DFT (r2SCAN) gives K$_2$Sn$_2$Si$_2$O$_7$ (space group P$\bar{3}$m1) (temperature: 300 K) a cubic anharmonic force as a percentage of the harmonic force at classical thermal displacements of 16, a percentage contribution of four-phonon processes to the scattering of heat-carrying phonons of 14 and a percentage contribution of tunneling to thermal conductivity of 6.

DFT (r2SCAN) gives BiPtScO6 (space group P42nm) a frequency of the highest phonon mode of 723 cm^-1, a phonon band center of 363 cm^-1, a Debye characteristic temperature from the first moment of the phonon spectrum of 697 K, a largest phonon band gap of 91 cm^-1, a phonon zero-point energy E$_{ZP}$ of 67.6 meV per atom and a mass-specific isochoric heat capacity at 298 K of 0.312 J/(g K).

r2SCAN + spin-orbit coupling predicts that holes in BaCO3 (space group R3m) has a S at carrier concentration 1e+18 cm⁻³ and T = 600 K of 743 uV/K, a S at carrier concentration 1e+19 cm⁻³ and T = 600 K of 545 uV/K, a S at carrier concentration 1e+20 cm⁻³ and T = 600 K of 348 uV/K and a S at carrier concentration 1e+21 cm⁻³ and T = 600 K of 166 uV/K.

r2SCAN+rVV10 predicts that YSnTe3 (space group C2/m) (remark: has imaginary modes) has a wavenumber of the most imaginary phonon mode of -7 cm^-1.

r2SCAN+rVV10 predicts that GaGeAsS (space group P3m1) (temperature: 600 K) has a phonon thermal conductivity in the a direction inside one 100 nm grain of 8.5 W m-1 K-1, an intragrain lattice thermal conductivity along b for a grain size of 100 nm of 8.5 W m-1 K-1 and a c-axis κ$_{ph}$ within one 100 nm crystallite of 0.62 W m-1 K-1.

DFT (r2SCAN) gives alpha-ZnP$_2$O$_6$ a main Raman peak position of 721 cm^-1, a percentage contribution of the strongest mode to the total integrated Raman intensity of 23, an absolute Raman scattering efficiency of the strongest line of 46 ×10⁻⁹ per cm per sr, a summed Raman efficiency ΣS_i (all peaks) of 200 ×10⁻⁹ per cm per sr and an average electronic dielectric constant of 2.77.

DFT (r2SCAN) predicts that MnPtPaO6 (space group C2/c) (at T = 600 K) has a cubic anharmonic force as a percentage of the harmonic force at classical thermal displacements of 21, a percentage contribution of four-phonon processes to the scattering of heat-carrying phonons of 6 and a percentage contribution of tunneling to thermal conductivity of 17.

DFT (r2SCAN) predicts that CrVO4-type InVO$_4$ has a slope of the VB edge energy vs. temperature at T = 300 K in a fixed cell of 0.35 meV/K, a zero-point shift ΔE$_{VBM}$ without lattice expansion of 220 meV and a fixed-lattice ΔE$_{VBM}$(300 K) of 279 meV.

r2SCAN+U predicts that Sc$_3$MoO$_6$ (space group R$\bar{3}$) (temperature: 600 K) has a frequency below which phonons contribute 50% of κ$_L$ of 83 cm^-1 and a frequency below which phonons contribute 90% of κ$_L$ of 214 cm^-1.

HSE06 + spin-orbit coupling predicts that holes in CsCdAuS2 (space group Cmme) has a maximum power factor divided by relaxation time at 300 K with a Seebeck coefficient magnitude of at least 100 μV/K of 11 ×10¹⁰ W/(m K² s).

r2SCAN+U gives SrLaMo$_2$O$_8$ (space group I$\bar{4}$) (temperature: 300 K) a cubic anharmonic force as a percentage of the harmonic force at classical thermal displacements of 16, a percentage contribution of four-phonon processes to the scattering of heat-carrying phonons of 4 and a percentage contribution of tunneling to thermal conductivity of 10.

DFT (r2SCAN) predicts that RbSc(SeO$_3$)$_2$ (space group P6$_3$mc) has an ordinary refractive index of 1.839 and a n (E ∥ c) of 1.613.

r2SCAN+U predicts that BaMn(CO$_3$)F$_2$ (space group P6$_3$/m) (remark: without LO-TO splitting) has a highest phonon wavenumber at q = 0 (without LO–TO splitting) of 1464 cm^-1.

r2SCAN+rVV10 predicts that ordered MgTe$_{0.75}$S$_{0.25}$ (space group Pmn2$_1$) has a mean force-constant self-term for Mg of 86 N/m, a mean force-constant self-term for Te of 96 N/m and a mean force-constant self-term for S of 116 N/m.

HSE06 + spin-orbit coupling predicts that holes in wurtzstannite Cu$_2$HgGeS$_4$ has a S at carrier concentration 1e+18 cm⁻³ and T = 900 K of 713 uV/K, a S at carrier concentration 1e+19 cm⁻³ and T = 900 K of 522 uV/K, a S at carrier concentration 1e+20 cm⁻³ and T = 900 K of 327 uV/K and a S at carrier concentration 1e+21 cm⁻³ and T = 900 K of 150 uV/K.

DFT (r2SCAN) predicts that ordered Ba$_{0.5}$Ca$_{0.5}$P$_2$O$_6$ (space group P2$_1$/c) has a vibrational free energy at 50 K of 94 meV per atom, a vibrational free energy at 100 K of 92 meV per atom, a vibrational free energy at 200 K of 83 meV per atom, a vibrational free energy at 298 K of 68 meV per atom, a vibrational free energy at 600 K of -9 meV per atom and a vibrational free energy at 1000 K of -162 meV per atom.